First-principles data

crystal; symmetry; system; method; remark; result
low-density a-InGaZnO4 (ρ = 5.53 g/cm³); -; "O atom (bonded to 1 In and 2 Ga; 3.45 Å from the defect) at interstitial H (charge -1; as a hydroxyl; nearest metals Zn at 2.4 Å, Zn at 2.5 Å, Zn at 2.6 Å, In at 3.3 Å and Ga at 3.4 Å)"; DFT (r2SCAN); "not checked against measurements; a learned potential made the glass; it may ionize in a larger cell; metals trap two of the electrons, and in HSE06 such forms are almost never as stable as charge +1; includes a lasting rearrangement of the glass; without the cell's charged background, about 0.2 eV higher per unit of positive charge; with the core hole its sign may differ"; "initial-state O 1s core-level shift (CLS) from the mean O binding energy in the defect-free film -0.06 eV; change in the atom's initial-state O 1s binding energy on introducing the defect -0.35 eV"
α-cristobalite SiO2(101) with 4.9 single silanols per nm²; -; "reaction O-Hf(NEtMe)3* + H2O → O-Hf(NEtMe)2(OH)* + HNEtMe (co-reactant's ligand exchange; following O-H* + Hf(NEtMe)4 → O-Hf(NEtMe)3* + HNEtMe; the grafted Hf is bonded to one O and one OH of the surface), 1.63 nm² cell"; RPBE//r²SCAN+rVV10; not checked against measurements; "adsorption energy before reaction (negative if bound) -0.37 eV; reaction energy from separated reactants to separated products -1.20 eV"
monoclinic HfO2; P21/c; Fe in an interstitial position, charge 0, spin 1, about C1 symmetry, nucleus: O with 3 Hf at 2.06 to 2.18 Å, 2.52 Å from the atom with the most spin; r²SCAN on HSE06 geometries; -; "e²qQ/h for ¹⁷O 1.51 MHz; net unpaired spin inside the atomic Voronoi polyhedron 0.023 electrons"
vacancy of O at the 180° domain wall on (11-20) in R3c LiNbO3; -; the Y wall, charge +2, defect at (0.625, 0.875, 0.25) of the non-polar parent's rhombohedral cell, one defect per 82 Å² of wall; LDA on r²SCAN+rVV10 geometries; "not checked against measurements; uncorrected for its images' field, which can attract the wall"; "barrier to the wall stepping through the defect in the more favorable direction 0.152 eV; activation energy for the domain wall to step through the defect (harder direction) 0.280 eV; overall migration barrier of the domain wall past the defect in the easier direction 0.297 eV; largest overall uphill energy for the domain wall to get past the defect, harder of the two directions 0.314 eV"